With DFT (PBEsol), we obtain for VNbP₂ in P3̄m1 an orientationally averaged ρλ figure of merit of 16.63 10⁻¹⁶ Ω m², a bulk resistivity × MFP, basal plane of 17.05 10⁻¹⁶ Ω m², a c-axis resistivity–mean free path product of 15.86 10⁻¹⁶ Ω m², a Hill-averaged Poisson ratio of 0.248, a vL (polycrystal) of 7.600 km/s and a S-wave velocity of the polycrystalline material of 4.401 km/s.
With DFT (PBEsol), we obtain for BaAuGe in P6̄m2 an average DOS within approximately ±0.2 eV of the Fermi level of 0.867 states/eV per atom, a Fermi-surface average of vF of 3.338 10⁵ m/s, a direction-averaged Drude plasma frequency of 4.038 eV, a Drude plasma frequency for light polarized in the basal plane of 4.764 eV, a Drude plasma frequency for light polarized along c of 1.878 eV and an orientationally averaged ρλ figure of merit of 16.17 10⁻¹⁶ Ω m².